Computed values

At the HSE level, Na$_{2}$MgF$_{4}$ in Pbam shows a calculated minimum direct band gap of 8.84 eV and a bandgap calculated with spin–orbit coupling (SOC) of 8.84 eV.
At the HSE level, C$_{14}$H$_{18}$F$_{4}$I$_{2}$N$_{2}$S$_{2}$ in P-1 shows a calculated minimum direct band gap of 4.31 eV, a bandgap calculated with spin–orbit coupling (SOC) of 4.24 eV and a calculated smallest direct gap including spin–orbit coupling (SOC) of 4.32 eV.
According to HSE, Pd$_{2}$PoO$_{4}$ in I4$_{1}$/a has a calculated minimum direct band gap of 1.60 eV, a bandgap calculated with spin–orbit coupling (SOC) of 1.26 eV and a calculated smallest direct gap including spin–orbit coupling (SOC) of 1.42 eV.
According to HSE, ammineite (Cu(NH$_{3}$)$_{2}$Cl$_{2}$) has a calculated minimum direct band gap of 3.45 eV.